Within r2SCAN, ZrFe4P2 in P42/mnm is found to have a formation energy per atom of -0.62 eV/atom.
Within r2SCAN, RhMn<sub>8</sub> in I4/mmm is found to have a crystal density of 6.86 g cm⁻³, an E<sub>hull</sub> (compound itself excluded from the hull) of 23 meV per atom, a cohesive energy of 3.60 eV/atom and a total density of states (TDOS) at E<sub>F</sub> of 0.64 per eV per atom.
TlZr<sub>3</sub>O in Cmcm was studied in r2SCAN, where its bulk modulus B equals 134 GPa.
Within Boltzmann equation in r²SCAN+rVV10, SrNaAs in P-62m is found to have a fraction of the phonon thermal conductivity carried by interband tunneling at 300 K (r2SCAN BTE) of 5.33 %, an anisotropy factor κ<sub>lat</sub>(max)/κ<sub>lat</sub>(min) at T = 300 K from the BTE with the r2SCAN meta-GGA of 1.34, a r2SCAN BTE phonon thermal conductivity κ<sub>ph</sub> in the direction of poorest heat conduction at 300 K of 2.50 W m⁻¹ K⁻¹, a mean ratio of phonon line width to phonon frequency at 300 K (DFT-BTE, r2SCAN) of 1.25 % and a directionally averaged lattice thermal conductivity κ<sub>L</sub> at 300 K from the r2SCAN phonon BTE of 2.78 W m⁻¹ K⁻¹.
Within r2SCAN, a (101)-oriented Zr<sub>2</sub>Fe<sub>2</sub>Ca<sub>3</sub>SiO<sub>12</sub> surface in I4<sub>1</sub>/acd (remark: may be polar) is found to have a surface energy per unit area of 1.59 J m-2.
Within r2SCAN, L10 PtCo is found to have a formation energy per atom of -0.14 eV/atom.
Within r2SCAN, Ru<sub>2</sub>Mg<sub>3</sub> in P4<sub>1</sub>32 is found to have a spin polarization of the current (negative for minority spin) of 0.00 %, a minimum plasma energy ħω_p over all directions of 2.13 eV, a plasma frequency maximized over polarization directions of 2.13 eV, a ρλ figure of merit of 32.1 10⁻¹⁶ Ω m², a best-axis ρλ product of 32.1 10⁻¹⁶ Ω m² and a product of bulk resistivity and mean free path along the least favourable axis of 32.1 10⁻¹⁶ Ω m².
a (001)-oriented Y<sub>3</sub>CBi surface in Cmmm was studied in r2SCAN, where its surface energy per unit area equals 0.88 J m-2.
Within HSE06 with spin-orbit coupling where it matters, at 300 K, chalcopyrite BeSiAs<sub>2</sub> is found to have an electron density-of-states effective mass (HSE06) of 0.94 m_e.
Within r²SCAN+U, Ni2GeO4 in Fd-3m is found to have a frequency of the most intense infrared-active mode of 656 cm^-1, an IR intensity of the strongest mode of 1980 km/mol per formula unit, a total integrated infrared absorption intensity per unit volume of 57.16 km/mol per Å³, a fraction of the total IR intensity in the strongest line of 50 % and a highest Γ-point phonon frequency without LO–TO splitting of 755 cm^-1.
In<sub>5</sub>Tl<sub>3</sub>Se<sub>8</sub> in P422 was studied in r²SCAN+rVV10, where its mean atomic volume equals 27.7 Å³/atom.
Within r²SCAN+rVV10, Zn<sub>2</sub>Ag<sub>4</sub>Sc<sub>3</sub> in Cccm is found to have a bulk modulus B of 89 GPa.
Within r2SCAN, rubidium tetracyanoplatinate (Rb<sub>2</sub>Pt(CN)<sub>4</sub>) in Imma is found to have a net magnetic moment μ of 0.00 μB/atom.
Within PBEsol, Au<sub>2</sub>YSi<sub>2</sub> in I4/mmm is found to have a bulk modulus B of 131 GPa.
The (110) surface of TaNbO4 in I41 was studied in r2SCAN, where its surface energy per unit area equals 1.13 J m-2.
Within r²SCANh, Sr2Bi2O5 in P21/m is found to have a mean atomic volume of 18.9 Å³/atom.
InBi<sub>3</sub>Se<sub>6</sub> in R3m was studied in Boltzmann equation in r²SCAN+rVV10, where its fraction of the phonon thermal conductivity carried by interband tunneling at 300 K (r2SCAN BTE) equals 17.13 %, its mean ratio of phonon line width to phonon frequency at 300 K (DFT-BTE, r2SCAN) equals 5.36 % and its directionally averaged lattice thermal conductivity κ<sub>L</sub> at 300 K from the r2SCAN phonon BTE equals 1.00 W m⁻¹ K⁻¹.
Within r²SCAN+U, CaSrSi in Pnma is found to have a G of 25 GPa and an elastic modulus (E) of 61 GPa.
Mo<sub>2</sub>RuSe<sub>4</sub> in P-1 was studied in r²SCAN+rVV10, where its net magnetic moment μ equals 0.00 μB/atom.
Ca<sub>5</sub>Ge<sub>3</sub>F in I4/mcm was studied in r2SCAN, where its largest atomic magnetic moment equals 0.09 Bohr magnetons, its μ<sub>0M</sub> equals 0.05 T, its unsigned degree of spin polarisation at E<sub>F</sub> equals 39 % and its E(lowest non-FM order) − E(FM) equals 8 meV per magnetic atom.
barite-type barium selenate was studied in r²SCAN with independent particles and HSE06's gap, at long wavelengths, where its long-wavelength birefringence in the independent-particle approximation equals 0.032 and its independent-particle refractive index in the long-wavelength limit equals 1.73.
KPb4Se5 in C2/m was studied in r2SCAN, where its mean atomic volume equals 29.6 Å³/atom.
tin telluride (SnTe) in Cmcm was studied in r²SCAN+rVV10, where its formation energy per atom equals -0.26 eV/atom. Measurements on SnTe (Fm-3m) find a formation enthalpy of -60.7 kJ/mol, or -0.315 eV/atom (298 K).
Within Boltzmann equation in r²SCAN+U, SnMn<sub>2</sub>CaO<sub>6</sub> in R3 (remark: without scattering by spins) is found to have a κ<sub>L</sub>,max/κ<sub>L</sub>,min at 300 K from the r²SCAN+U phonon BTE of 1.39, a smallest principal value of the lattice thermal conductivity tensor at 300 K from the Boltzmann transport equation with r²SCAN+U of 5.92 W m⁻¹ K⁻¹ and an average lattice thermal conductivity at 300 K (r2SCAN+U) of 7.47 W m⁻¹ K⁻¹.
Within r²SCAN+rVV10, a (011)-oriented In<sub>2</sub>BaTe<sub>4</sub> surface in Cccm is found to have a surface energy per unit area of 0.31 J m-2.
Within r2SCAN, Mn2DySi2 in I4/mmm, #139 is found to have a mean atomic volume of 15.7 Å³/atom.
BaTi4O9 in Pmmn was studied in r2SCAN, where its formation energy per atom equals -3.37 eV/atom.
AgHf<sub>2</sub>N in P6<sub>3</sub>/mmc (temperature: 300) was studied in Boltzmann equation in the hybrid HSE06 (remark: without scattering by electrons; metallic, and in good metals electrons carry most of the heat; the lattice part leaves out scattering by electrons, so may be too high), where its average lattice thermal conductivity at 300 K (HSE06) equals 7.91 W m⁻¹ K⁻¹, its lowest directional lattice thermal conductivity at 300 K from the Boltzmann transport equation with HSE06 equals 3.90 W m⁻¹ K⁻¹ and its max/min LTC anisotropy at 300 K (DFT-HSE06 + BTE) equals 2.54.
Within r2SCAN, a (010)-oriented GaCaP surface in Cmcm is found to have a WF of 1.99 eV.
Rh<sub>4</sub>Sc<sub>5</sub>Si<sub>6</sub> in Immm was studied in r²SCAN+rVV10, where its net magnetic moment μ equals 0.00 μB/atom.
Within r2SCAN, a (120)-oriented Be<sub>4</sub>Ru surface in I4/m is found to have a surface energy per unit area of 2.16 J m-2.
magnesium sulfide (MgS) in F-43m was studied in r²SCAN+rVV10, where its minimum optical phonon frequency at q = 0 equals 340 cm^-1, its highest optical phonon frequency for q → 0 including the nonanalytic term equals 437 cm^-1 and its average frequency ω<sub>avg</sub> of the polar lattice vibrations equals 340 cm^-1.